Relaxed structures from a DFT study of Si on C's site near the interface of Al2O3 on 4H-SiC(0001)

They can include metastable forms and reference structures, such as a clean host or a free molecule. Learned potentials proposed many of the starting structures, and made any amorphous part.

A periodic cell (Al50C74H4O81Si76, charge -2), relaxed in r2SCAN:
285
Lattice="11.0974 0 0 -0.4268 11.0892 0 0.2194 0.2714 24.2736" pbc="T T T"
Si 3.914 9.012 0.029
C 4.272 4.312 0.082
C 6.523 6.641 0.075
C 3.403 7.307 0.077
C 5.684 9.589 0.057
C 8.206 0.763 0.175
C 0.474 8.184 0.247
C 5.169 1.435 0.341
C 10.343 3.066 0.266
C 7.306 3.702 0.268
C 8.698 8.876 0.311
C 0.098 0.069 0.369
C 2.239 2.217 0.408
C 1.314 5.188 0.431
Si 4.707 6.117 0.387
C 9.473 5.96 0.473
Si 6.891 8.382 0.723
Si 6.486 0.188 0.788
Si 8.61 2.488 0.828
Si 5.59 3.206 0.844
Si 1.798 6.981 0.825
Si 0.465 1.816 0.941
Si 7.712 5.434 0.878
Si 9.021 10.652 0.922
Si 2.655 3.983 1.014
Si 9.923 7.683 1.042
Si 0.954 9.832 1.012
Si 3.531 0.924 1.081
Si 10.717 4.719 1.097
C 2.904 10.083 1.124
Si 4.697 6.235 2.587
C 6.407 0.277 2.749
C 6.876 8.495 2.688
C 3.583 9.473 2.666
C 0.436 1.798 2.84
C 8.57 2.514 2.774
C 5.577 3.215 2.782
C 7.756 5.459 2.799
C 1.626 7.01 2.802
C 8.962 10.677 2.82
C 3.405 1.158 2.915
C 2.54 3.998 2.88
C 10.702 4.737 2.932
C 9.8 7.716 2.896
C 0.767 9.943 2.887
Si 5.083 8.258 3.265
Si 9.825 1.298 3.437
Si 6.856 1.992 3.382
Si 8.073 7.211 3.42
Si 7.27 10.179 3.392
Si 1.697 0.572 3.476
Si 3.869 2.838 3.492
Si 0.864 3.488 3.499
Si 8.99 4.231 3.453
Si 6.127 4.871 3.492
Si 2.794 5.736 3.506
Si -0.02 6.498 3.491
Si 2.06 8.723 3.456
Si 10.199 9.448 3.489
Si 4.248 11.008 3.453
C 9.826 1.303 5.348
C 6.841 2.028 5.314
C 8.088 7.215 5.335
C 5.102 8.023 5.253
C 7.261 10.171 5.313
C 4.275 10.93 5.346
C 1.713 0.564 5.368
C 3.864 2.807 5.383
C 0.87 3.511 5.386
C 8.97 4.25 5.357
C 6.01 4.976 5.377
C 2.956 5.742 5.388
C -0.003 6.482 5.383
C 2.13 8.696 5.359
C 10.231 9.439 5.376
Si 6.415 0.308 5.948
Si 4.702 6.252 5.89
Si 6.812 8.46 5.933
Si 3.424 1.069 5.967
Si 0.434 1.787 5.981
Si 8.537 2.527 5.961
Si 5.58 3.267 5.981
Si 2.571 4.018 6
Si 10.678 4.748 5.98
Si 7.698 5.488 5.98
Si 1.699 6.978 6
Si 9.801 7.713 5.971
Si 3.839 9.206 5.957
Si 0.851 9.924 5.973
Si 8.957 10.669 5.964
C 6.411 0.304 7.846
C 4.714 6.242 7.823
C 6.827 8.447 7.843
C 3.429 1.054 7.854
C 0.443 1.783 7.865
C 8.534 2.528 7.862
C 5.579 3.271 7.867
C 2.579 4.01 7.883
C 10.682 4.744 7.869
C 7.706 5.496 7.865
C 1.717 6.964 7.885
C 9.821 7.712 7.856
C 3.852 9.189 7.859
C 0.867 9.914 7.861
C 8.966 10.668 7.854
Si 8.107 0.797 8.482
Si 5.143 1.546 8.469
Si 2.156 2.281 8.487
Si 10.25 3.01 8.472
Si 7.276 3.785 8.508
Si 4.299 4.51 8.475
Si 1.293 5.232 8.503
Si 9.406 5.992 8.493
Si 6.42 6.721 8.488
Si 3.434 7.462 8.485
Si 0.434 8.19 8.494
Si 8.535 8.939 8.481
Si 5.559 9.672 8.503
Si 2.573 10.418 8.484
Si 10.685 11.14 8.476
C 5.148 1.55 10.338
C 8.101 0.785 10.383
C 2.168 2.277 10.39
C 10.247 2.992 10.351
C 7.286 3.797 10.433
C 4.303 4.494 10.381
C 1.298 5.207 10.409
C 9.429 6.001 10.364
C 6.434 6.713 10.386
C 3.434 7.453 10.39
C 0.456 8.172 10.39
C 8.546 8.941 10.365
C 5.562 9.666 10.428
C 2.584 10.418 10.383
C 10.701 11.122 10.362
Si 0.447 1.767 10.938
Si 8.538 2.509 10.93
Si 6.388 0.311 11.019
Si 3.457 1.052 10.97
Si 5.582 3.259 10.995
Si 2.596 3.998 10.977
Si 10.66 4.726 10.986
Si 4.733 6.225 10.988
Si 1.729 6.923 10.993
Si 9.836 7.721 10.996
Si 3.853 9.177 11.011
Si 0.888 9.892 10.988
Si 8.979 10.655 10.962
Si 7.754 5.547 11.079
Si 6.853 8.427 11.056
H 0.471 1.724 12.414
H 4.693 6.196 12.483
O 3.584 1.107 12.632
O 8.449 2.444 12.59
O 10.541 4.633 12.568
O 9.762 7.878 12.647
O 0.911 9.716 12.64
O 9.099 10.721 12.6
O 6.215 0.418 12.664
O 5.551 3.123 12.669
O 2.739 3.981 12.652
O 7.965 5.715 12.707
O 1.841 6.871 12.652
O 6.919 8.296 12.656
O 3.732 9.277 12.672
Al 3.882 2.768 13.628
Al 8.113 7.407 13.615
Al 4.287 10.927 13.604
Al 6.914 2.268 13.715
Al 9.32 4.054 13.696
Al 2.118 8.477 13.663
Al 10.227 9.386 13.728
Al 9.607 0.999 13.829
Al 2.606 5.402 13.923
O 10.326 2.592 14.204
O 10.536 11.08 14.481
O 7.984 0.99 14.626
O 4.972 1.676 14.637
O 7.692 3.723 14.584
O 3.946 4.315 14.719
O 2.971 7.065 14.703
O 8.779 8.834 14.666
O 2.809 10.185 14.698
O 2.086 1.72 14.763
O 0.579 8.695 14.754
Al 1.183 11.062 14.847
O 1.276 4.575 14.91
Al 0.748 2.825 15.051
O 9.73 5.199 15.061
O 5.267 10.351 15.164
O 7.607 6.791 15.287
Al 7.852 5.078 15.757
Al 6.746 11.139 15.833
Al 0.135 5.535 15.892
Al 3.975 9.522 16.108
Al 4.72 1.291 16.343
Al 8.213 8.343 16.288
Al 4.455 4.316 16.404
Al 3.002 7.111 16.465
O 1.092 6.852 16.613
Al 0.525 8.603 16.552
O 0.785 10.602 16.602
O 11.155 2.367 16.657
O 4.682 7.923 16.712
O 6.215 4.246 16.766
O 6.379 1.32 16.88
O 2.452 8.804 16.938
O 7.539 9.998 16.89
O 3.92 2.719 17.036
O 9.874 8.463 17.127
O 3.29 5.475 17.205
O 3.677 10.934 17.241
O 8.775 5.026 17.321
Al 0.39 0.87 17.492
O 0.25 4.734 17.497
Al 9.986 3.562 17.644
Al 6.903 2.813 17.743
O 8.601 2.473 17.772
O 7.345 7.499 17.805
Al 2.043 10.358 18.008
Al 1.798 5.194 18.231
Al 5.523 7.735 18.306
O 1.95 0.986 18.389
Al 8.597 6.386 18.425
O 9.86 11.267 18.509
Al 3.177 2.228 18.563
O 0.793 9.032 18.679
Al 7.337 10.22 18.686
O 5.693 9.515 18.841
Al 10.085 8.885 18.925
O 2.209 3.627 19.06
O 4.562 1.41 19.284
Al 9.261 1.424 19.332
O 10.427 2.87 19.253
O 3.792 7.689 19.322
O 7.586 0.746 19.363
O 6.335 3.279 19.429
O 5.644 6.21 19.45
O 9.892 7.131 19.381
Al 4.534 10.754 19.402
Al 2.06 8.029 19.529
O 1.588 6.314 19.57
O 8.517 9.352 19.647
O 2.907 10.022 19.702
O 8.286 5.351 19.82
Al 6.64 4.905 20.015
Al 0.797 3.179 20.069
Al 5.856 1.888 20.618
Al 4.471 6.817 20.699
O 1.299 1.784 20.934
Al 9.442 6.233 20.963
O 9.737 1.067 21.136
O 5.141 11.173 21.051
O 0.62 4.448 21.2
O 10.594 9.634 21.207
O 1.944 8.137 21.351
O 4.297 2.647 21.519
O 3.422 5.571 21.507
Al 1.503 6.078 21.471
Al 8.708 9.216 21.457
Al 2.683 9.724 21.511
Al 0.3 0.346 21.593
O 8.246 7.438 21.563
O 5.552 7.918 21.659
O 7.269 2.307 21.849
O 6.502 5.12 21.805
O 10.919 6.858 21.823
Al 2.788 1.636 21.892
O 7.437 10.348 21.938
O 9.251 4.698 22.125
O 1.804 11.067 22.095
Al 5.723 9.876 22.258
Al 8.427 0.928 22.385
Al 6.813 6.888 22.406
Al 7.671 3.936 22.591
Al 3.847 4.116 22.558
Al -0.01 8.463 22.616
O 3.946 9.738 22.663
Al 10.879 4.282 22.789
O 2.548 2.777 23.211
O 9.385 9.018 23.185
O 11.081 0.506 23.267
O 1.289 5.301 23.255
H 5.284 1.715 23.523
H 9.752 6.308 23.662

A periodic cell (Al50C74H4O81Si76, charge -1, net moment 1 μB), relaxed in r2SCAN:
285
Lattice="11.0974 0 0 -0.4268 11.0892 0 0.2194 0.2714 24.2736" pbc="T T T"
C 8.184 0.794 0.146
C 4.287 4.397 0.058
C 6.553 6.679 0.102
C 10.351 3.117 0.245
C 7.329 3.739 0.238
C 3.469 7.582 0.168
C 0.459 8.235 0.157
C 5.61 9.624 0.235
C 0.036 0.142 0.312
C 5.189 1.508 0.317
C 8.69 8.922 0.282
C 2.223 2.348 0.357
C 1.323 5.274 0.394
C 9.488 5.994 0.437
Si 4.748 6.194 0.401
C 2.642 10.424 0.545
Si 6.501 0.26 0.824
Si 8.63 2.521 0.805
Si 5.618 3.261 0.826
Si 1.736 7.056 0.832
Si 6.913 8.411 0.799
Si 0.889 9.933 0.848
Si 0.472 1.869 0.903
Si 7.753 5.456 0.878
Si 9.008 10.696 0.898
Si 3.497 1.07 0.963
Si 2.661 4.068 0.984
Si 9.932 7.719 0.985
Si 3.968 9.211 0.989
Si 10.735 4.762 1.074
Si 4.745 6.25 2.607
C 8.623 2.525 2.749
C 6.965 8.484 2.742
C 6.485 0.291 2.755
C 3.474 1.109 2.84
C 0.492 1.809 2.802
C 5.63 3.212 2.758
C 2.592 3.998 2.849
C 7.813 5.467 2.79
C 1.699 7.024 2.771
C 0.899 9.946 2.785
C 9.035 10.687 2.795
C 10.756 4.755 2.907
C 9.877 7.73 2.85
C 3.897 9.277 2.86
Si 1.764 0.575 3.425
Si 9.885 1.31 3.415
Si 6.916 2.003 3.377
Si 9.049 4.237 3.441
Si 8.171 7.215 3.427
Si 2.187 8.725 3.435
Si 10.303 9.458 3.438
Si 7.351 10.185 3.405
Si 4.339 10.973 3.439
Si 3.921 2.813 3.455
Si 0.914 3.496 3.475
Si 6.183 4.858 3.466
Si 2.848 5.727 3.504
Si 0.041 6.513 3.468
Si 5.259 8.168 3.483
C 1.77 0.569 5.327
C 9.882 1.312 5.323
C 6.897 2.038 5.3
C 3.913 2.803 5.348
C 9.026 4.256 5.338
C 8.167 7.22 5.332
C 2.196 8.703 5.339
C 10.307 9.45 5.334
C 7.323 10.174 5.315
C 4.334 10.937 5.335
C 0.922 3.518 5.36
C 6.059 4.985 5.351
C 3.015 5.749 5.38
C 0.063 6.491 5.356
C 5.201 7.993 5.363
Si 6.471 0.318 5.943
Si 8.594 2.534 5.949
Si 4.761 6.241 5.93
Si 9.025 10.677 5.948
Si 3.476 1.07 5.952
Si 0.49 1.792 5.96
Si 5.628 3.27 5.963
Si 2.622 4.018 5.984
Si 10.734 4.756 5.965
Si 7.755 5.494 5.968
Si 1.758 6.988 5.992
Si 9.874 7.725 5.957
Si 6.903 8.461 5.975
Si 3.904 9.211 5.968
Si 0.917 9.934 5.957
C 6.46 0.313 7.832
C 3.474 1.062 7.838
C 0.492 1.791 7.846
C 8.585 2.535 7.843
C 5.623 3.279 7.847
C 7.754 5.502 7.848
C 4.76 6.238 7.835
C 9.877 7.723 7.839
C 0.918 9.924 7.846
C 9.021 10.675 7.837
C 2.626 4.014 7.865
C 10.731 4.753 7.852
C 1.766 6.973 7.872
C 6.892 8.454 7.858
C 3.899 9.198 7.86
Si 8.155 0.804 8.467
Si 5.187 1.553 8.457
Si 2.201 2.289 8.478
Si 10.297 3.018 8.462
Si 7.325 3.791 8.491
Si 4.34 4.511 8.472
Si 1.339 5.24 8.492
Si 9.455 6.003 8.481
Si 6.47 6.724 8.488
Si 3.479 7.467 8.485
Si 0.482 8.2 8.489
Si 8.594 8.949 8.48
Si 5.611 9.682 8.496
Si 2.619 10.431 8.483
Si 10.735 11.15 8.468
C 5.183 1.563 10.326
C 10.282 3.001 10.342
C 8.133 0.795 10.362
C 2.205 2.291 10.384
C 7.328 3.808 10.411
C 4.337 4.503 10.369
C 1.334 5.219 10.395
C 9.466 6.015 10.353
C 6.472 6.718 10.375
C 3.468 7.46 10.386
C 0.49 8.183 10.382
C 8.586 8.951 10.357
C 5.599 9.677 10.405
C 2.618 10.435 10.382
C 10.737 11.133 10.354
Si 0.483 1.778 10.935
Si 8.568 2.514 10.924
Si 9.009 10.668 10.946
Si 6.42 0.319 11.009
Si 3.493 1.072 10.977
Si 5.623 3.277 10.963
Si 2.631 4.014 10.971
Si 10.695 4.738 10.977
Si 4.771 6.234 10.983
Si 1.759 6.936 10.99
Si 9.867 7.735 11.001
Si 6.884 8.438 11.034
Si 3.89 9.185 10.992
Si 0.919 9.901 10.989
Si 7.791 5.555 11.068
H 0.509 1.738 12.41
H 4.736 6.203 12.475
O 6.212 0.414 12.648
O 3.623 1.148 12.648
O 8.451 2.435 12.583
O 5.592 3.18 12.635
O 2.769 4.014 12.648
O 10.57 4.656 12.559
O 1.833 6.883 12.649
O 6.915 8.302 12.632
O 3.782 9.285 12.642
O 0.917 9.713 12.634
O 9.08 10.736 12.581
O 7.993 5.718 12.699
O 9.754 7.9 12.653
Al 4.275 10.867 13.532
Al 3.977 2.866 13.592
Al 8.101 7.429 13.603
Al 6.897 2.3 13.74
Al 9.34 4.092 13.688
Al 2.035 8.489 13.694
Al 10.161 9.42 13.742
Al 9.574 1.04 13.795
Al 2.564 5.419 13.943
O 10.325 2.618 14.178
O 10.493 11.112 14.449
O 7.967 1.012 14.63
O 5.072 1.851 14.643
O 7.712 3.742 14.58
O 2.739 10.144 14.631
O 3.921 4.357 14.745
O 2.908 7.079 14.72
O 8.692 8.889 14.657
O 0.49 8.727 14.777
O 2.048 1.694 14.861
O 1.255 4.567 14.945
Al 1.126 11.056 14.862
Al 0.72 2.817 15.076
O 9.726 5.239 15.056
O 5.198 10.407 15.133
O 7.573 6.816 15.268
Al 7.855 5.116 15.721
Al 6.696 11.161 15.81
Al 0.116 5.521 15.94
Al 3.879 9.58 16.078
Al 4.703 1.356 16.292
Al 8.112 8.372 16.274
Al 4.425 4.37 16.431
Al 2.909 7.155 16.48
O 1.023 6.87 16.618
Al 0.416 8.602 16.601
O 0.644 10.638 16.602
O 11.023 2.401 16.663
O 6.207 4.334 16.709
O 4.591 7.988 16.752
O 6.364 1.348 16.883
O 2.362 8.853 16.889
O 7.425 10.03 16.926
O 9.73 8.445 17.122
O 3.513 11.057 17.068
O 4.021 2.759 17.165
O 3.256 5.521 17.241
O 8.765 5.029 17.302
Al 0.282 0.91 17.506
Al 6.856 2.903 17.632
O 0.255 4.735 17.576
Al 9.96 3.579 17.704
O 7.246 7.497 17.793
O 8.523 2.519 17.919
Al 1.952 10.422 17.896
Al 1.81 5.2 18.315
Al 5.454 7.766 18.319
O 1.872 1.065 18.351
Al 8.543 6.416 18.376
O 10.138 0.223 18.51
Al 3.227 2.147 18.629
O 0.625 8.99 18.581
Al 7.192 10.293 18.715
Al 9.959 8.913 18.916
O 5.604 9.535 18.899
O 2.27 3.602 19.124
O 10.426 2.839 19.302
O 6.225 3.351 19.311
Al 9.161 1.471 19.377
O 5.556 6.215 19.436
O 9.799 7.159 19.373
O 7.377 0.809 19.549
O 4.575 1.16 19.486
O 3.761 7.809 19.489
O 2.64 9.995 19.477
O 1.609 6.402 19.602
Al 1.989 8.236 19.591
O 8.377 9.397 19.659
Al 4.299 10.442 19.671
O 8.231 5.355 19.774
Al 6.587 4.939 19.971
Al 0.838 3.092 20.073
Al 5.968 1.966 20.411
Al 4.447 6.805 20.727
O 1.295 1.661 20.941
Al 9.409 6.223 20.909
O 9.591 1.01 21.144
O 10.485 9.646 21.133
O 0.657 4.384 21.195
Al 1.47 6.042 21.421
O 1.754 8.288 21.426
O 4.434 10.23 21.434
Al 11.264 0.328 21.538
O 4.333 2.633 21.487
O 3.399 5.59 21.546
Al 8.582 9.212 21.461
O 8.245 7.408 21.583
O 5.606 7.744 21.746
O 7.193 2.272 21.809
O 6.5 5.055 21.781
O 10.883 6.806 21.774
Al 2.817 1.588 21.903
O 7.193 10.254 22.002
O 9.238 4.661 22.068
Al 2.84 9.571 22.065
O 1.988 11.033 22.249
Al 8.276 0.846 22.384
Al 6.88 6.755 22.441
Al 3.874 4.103 22.526
Al 0.03 8.463 22.459
Al 5.597 9.447 22.547
Al 7.676 3.887 22.556
Al 10.873 4.301 22.759
O 2.562 2.839 23.149
O 3.718 8.524 23.143
O 9.351 9.085 23.148
O 11.08 0.576 23.204
O 1.274 5.353 23.234
H 5.37 1.758 23.495
H 9.766 6.32 23.623

A periodic cell (Al50C74H4O81Si76, charge -2), relaxed in r2SCAN:
285
Lattice="11.0974 0 0 -0.4268 11.0892 0 0.2194 0.2714 24.2736" pbc="T T T"
C 8.196 0.766 0.147
C 4.293 4.357 0.065
C 6.563 6.645 0.112
C 10.355 3.087 0.229
C 7.332 3.707 0.239
C 3.48 7.51 0.17
C 0.468 8.198 0.171
C 5.616 9.584 0.229
C 2.652 10.333 0.248
C 0.05 0.101 0.304
C 5.196 1.461 0.3
C 2.235 2.293 0.341
C 8.699 8.896 0.282
C 1.328 5.227 0.4
C 9.495 5.961 0.441
Si 4.762 6.148 0.42
Si 6.51 0.223 0.808
Si 8.636 2.49 0.796
Si 5.618 3.212 0.816
Si 1.746 7.008 0.839
Si 6.918 8.379 0.794
Si 0.939 9.901 0.83
Si 3.489 0.947 0.871
Si 0.478 1.831 0.883
Si 7.759 5.422 0.878
Si 3.941 9.185 0.947
Si 9.022 10.666 0.893
Si 2.667 4.013 0.977
Si 9.943 7.689 0.979
Si 10.739 4.724 1.07
Si 4.754 6.209 2.619
C 6.491 0.254 2.747
C 8.627 2.493 2.747
C 6.97 8.452 2.74
C 3.472 1.049 2.782
C 0.495 1.775 2.792
C 5.634 3.171 2.751
C 2.595 3.956 2.844
C 7.817 5.432 2.792
C 1.702 6.983 2.778
C 9.88 7.697 2.85
C 3.896 9.238 2.831
C 0.909 9.912 2.77
C 9.041 10.655 2.794
C 10.759 4.72 2.906
Si 1.772 0.537 3.403
Si 9.891 1.277 3.407
Si 6.92 1.965 3.367
Si 3.921 2.753 3.422
Si 9.053 4.204 3.438
Si 8.174 7.183 3.422
Si 2.193 8.691 3.422
Si 10.315 9.427 3.425
Si 7.356 10.152 3.397
Si 4.336 10.933 3.412
Si 0.917 3.459 3.467
Si 6.188 4.816 3.466
Si 2.851 5.686 3.499
Si 0.043 6.479 3.465
Si 5.257 8.14 3.467
C 1.774 0.539 5.315
C 9.886 1.283 5.32
C 6.901 2.006 5.294
C 3.915 2.763 5.33
C 9.029 4.226 5.338
C 8.168 7.189 5.33
C 2.2 8.672 5.333
C 10.311 9.421 5.328
C 7.326 10.145 5.311
C 4.335 10.905 5.319
C 0.924 3.487 5.356
C 6.062 4.95 5.352
C 3.018 5.715 5.378
C 0.064 6.46 5.356
C 5.202 7.965 5.356
Si 6.472 0.287 5.932
Si 3.479 1.037 5.94
Si 8.596 2.504 5.944
Si 4.764 6.211 5.922
Si 0.921 9.905 5.947
Si 9.028 10.648 5.94
Si 0.494 1.762 5.952
Si 5.628 3.235 5.952
Si 2.626 3.982 5.973
Si 10.737 4.726 5.962
Si 7.758 5.464 5.964
Si 1.761 6.958 5.984
Si 9.876 7.697 5.951
Si 6.904 8.432 5.968
Si 3.906 9.182 5.958
C 6.459 0.287 7.825
C 3.475 1.036 7.832
C 0.494 1.766 7.844
C 8.585 2.51 7.841
C 5.623 3.252 7.841
C 7.756 5.477 7.847
C 4.762 6.213 7.832
C 9.878 7.699 7.836
C 0.92 9.899 7.842
C 9.022 10.65 7.833
C 2.628 3.987 7.858
C 10.732 4.728 7.852
C 1.768 6.948 7.868
C 6.893 8.429 7.854
C 3.9 9.173 7.854
Si 8.154 0.78 8.463
Si 5.187 1.527 8.453
Si 2.203 2.264 8.475
Si 10.297 2.994 8.46
Si 7.324 3.766 8.487
Si 4.341 4.486 8.466
Si 1.343 5.216 8.487
Si 9.456 5.981 8.479
Si 6.472 6.699 8.485
Si 3.48 7.443 8.48
Si 0.484 8.175 8.485
Si 8.595 8.926 8.477
Si 5.611 9.657 8.489
Si 2.62 10.407 8.479
Si 10.735 11.126 8.464
C 5.183 1.544 10.323
C 10.28 2.983 10.345
C 8.13 0.776 10.359
C 2.206 2.273 10.384
C 7.327 3.79 10.408
C 4.336 4.484 10.364
C 1.336 5.201 10.392
C 9.467 5.999 10.352
C 6.474 6.698 10.375
C 3.468 7.439 10.382
C 0.489 8.161 10.38
C 8.585 8.934 10.356
C 5.598 9.654 10.397
C 2.618 10.417 10.381
C 10.736 11.113 10.352
Si 0.483 1.759 10.934
Si 8.563 2.496 10.927
Si 9.005 10.653 10.948
Si 6.416 0.297 11.006
Si 3.495 1.056 10.981
Si 5.622 3.259 10.962
Si 2.631 3.998 10.974
Si 10.697 4.723 10.974
Si 4.771 6.213 10.979
Si 1.761 6.917 10.994
Si 9.866 7.721 11.007
Si 6.883 8.42 11.031
Si 3.89 9.164 10.988
Si 0.917 9.88 10.985
Si 7.794 5.538 11.07
H 0.506 1.722 12.409
H 4.735 6.184 12.471
O 6.198 0.376 12.637
O 8.438 2.424 12.584
O 5.587 3.181 12.632
O 10.58 4.663 12.556
O 6.913 8.288 12.629
O 3.78 9.261 12.636
O 0.906 9.688 12.627
O 9.07 10.739 12.582
O 3.628 1.14 12.651
O 2.767 4.016 12.652
O 8.009 5.706 12.702
O 1.838 6.871 12.655
O 9.748 7.901 12.659
Al 4.27 10.838 13.517
Al 3.96 2.876 13.608
Al 8.105 7.445 13.618
Al 9.338 4.141 13.694
Al 2.016 8.5 13.71
Al 9.566 1.065 13.786
Al 6.892 2.341 13.767
Al 10.167 9.433 13.753
Al 2.565 5.45 13.948
O 10.316 2.648 14.171
O 10.514 11.144 14.416
O 7.959 1.033 14.633
O 7.716 3.776 14.585
O 2.724 10.174 14.601
O 5.093 1.909 14.657
O 2.908 7.116 14.731
O 8.689 8.911 14.668
O 2.061 1.766 14.83
O 3.916 4.391 14.751
O 0.47 8.721 14.791
O 1.249 4.616 14.948
Al 1.139 11.126 14.864
Al 0.711 2.871 15.067
O 9.731 5.279 15.063
O 5.196 10.418 15.116
O 7.561 6.842 15.274
Al 7.839 5.146 15.742
Al 6.678 11.188 15.816
Al 0.118 5.567 15.959
Al 3.87 9.632 16.08
Al 4.702 1.427 16.302
Al 8.101 8.406 16.298
Al 4.423 4.425 16.444
Al 2.911 7.216 16.495
Al 0.413 8.637 16.629
O 0.638 10.705 16.587
O 11.026 2.461 16.653
O 6.211 4.373 16.71
O 1.038 6.903 16.654
O 4.576 8.058 16.81
O 2.344 8.916 16.847
O 6.36 1.383 16.887
O 7.395 10.058 16.939
O 3.483 11.13 17.005
O 9.721 8.476 17.141
O 4.032 2.819 17.189
O 3.267 5.586 17.248
O 8.764 5.085 17.307
Al 0.283 0.973 17.509
Al 6.853 2.937 17.648
O 0.253 4.789 17.595
Al 9.948 3.634 17.7
O 7.219 7.532 17.814
O 8.521 2.564 17.9
Al 1.957 10.488 17.867
O 1.875 1.135 18.337
Al 1.806 5.308 18.329
Al 8.523 6.46 18.396
Al 5.426 7.833 18.396
O 10.135 0.282 18.494
O 0.624 9.034 18.581
Al 3.23 2.207 18.659
Al 7.181 10.342 18.737
Al 9.972 8.939 18.959
O 5.596 9.602 18.985
O 2.273 3.688 19.108
O 10.404 2.911 19.293
O 6.213 3.393 19.318
Al 9.183 1.514 19.393
O 9.803 7.174 19.381
O 2.631 10.066 19.416
O 7.396 0.869 19.549
O 4.576 1.173 19.509
O 5.506 6.276 19.494
O 1.637 6.503 19.634
O 3.772 7.934 19.6
O 8.368 9.424 19.649
Al 1.991 8.37 19.712
O 8.198 5.396 19.783
Al 4.251 10.436 19.812
Al 0.821 3.206 20.037
Al 6.549 4.99 19.99
Al 5.981 1.989 20.409
Al 4.423 6.902 20.832
O 1.264 1.817 20.925
Al 9.419 6.236 20.915
O 9.65 1.031 21.136
O 10.455 9.64 21.096
O 0.627 4.482 21.164
Al 1.475 6.106 21.447
Al 0.308 0.325 21.529
O 4.326 2.668 21.467
O 1.733 8.398 21.53
Al 8.603 9.236 21.455
O 3.398 5.621 21.582
O 8.268 7.428 21.59
O 4.358 10.317 21.592
O 5.68 7.82 21.746
Al 2.793 1.611 21.833
O 7.215 2.288 21.806
O 6.498 5.083 21.801
O 10.881 6.828 21.792
O 1.779 11.046 21.934
O 7.218 10.295 21.988
O 9.235 4.671 22.067
Al 8.342 0.869 22.374
Al 6.905 6.782 22.45
Al 0.052 8.484 22.444
Al 3.863 4.11 22.526
Al 5.637 9.496 22.534
Al 7.674 3.9 22.555
Al 2.789 9.752 22.556
Al 10.876 4.302 22.742
O 2.564 2.812 23.137
O 3.682 8.299 23.09
O 9.365 9.089 23.15
O 11.052 0.54 23.198
O 1.276 5.331 23.238
H 5.402 1.716 23.477
H 9.772 6.297 23.628
